First-principles data

Calculations on the (010) CdHg2S2Se surface (space group Cmc2_1) (3.6 Å film) with SG4 yield an electron affinity of 4.1 eV. Calculations on the (010) Sr2ZnGeN surface (space group P2_1/m) (7.5 Å film) with HISS (remark: doubtful) yield an electron affinity of 2.5 eV. With HISS, we obtain for the (11-20) surface of SrSnO3 (space group R-3c) (5.8 Å film) an electron affinity of 2.9 eV. Calculations on the (11-20) MgTiN2 surface (space group R-3m) (10.5 Å film) with HISS yield an electron affinity of 2.8 eV. Calculations on the (100) surface of Ba2MgAs2 (space group Cmc21) (6.8 Å film) with r2SCAN meta-GGA yield an electron affinity of 2.9 eV. Calculations on a two-dimensional (2D) nanosheet of Li2UBr6 (space group P-31c) (2 layers) with r2SCAN+D3(BJ) (remark: not the ground state) yield an electron affinity of 5.2 eV. Calculations on the (100) MgAg2GeTe4 surface (space group I-42m) (6.3 Å film) with DFT (PBEsol) yield an electron affinity of 4.0 eV. With N12, we obtain for the (010) SrZn2F6 surface (space group C2/m) (8.0 Å film) an electron affinity of 2.6 eV. Calculations on a two-dimensional (2D) nanosheet of CdPSe2S (space group C2/m) (1 layer) with r2SCAN+D3(BJ)-ATM yield an electron affinity of 4.0 eV. Calculations on a two-dimensional (2D) nanosheet of SnS2 with r2SCAN meta-GGA yield an electron affinity of 5.1 eV. With HSE06 hybrid DFT, we obtain for the (100) GaAl3BAs5 surface (space group Imm2) (7.7 Å film) an electron affinity of 4.3 eV. Calculations on the (010) Al2B2N3As surface (space group Cm) (6.6 Å film) with HSE06 hybrid DFT yield an electron affinity of 3.2 eV. Calculations on a sheet of BiSeBr (space group P3m1) (1 layer) with HLE17 (remark: doubtful) yield an electron affinity of 5.5 eV. Calculations on the (010) surface of LaCoN3 (space group C2/m) (4.0 Å film) with BLYP yield an electron affinity of 2.4 eV. Calculations on the (11-20) surface of CeTi2O6 (space group P-31m) (7.6 Å film) with HSE06 hybrid DFT yield an electron affinity of 4.3 eV. With HISS, we obtain for the (010) Tl2PdClBr3 surface (space group Amm2) (20.2 Å film) an electron affinity of 3.5 eV.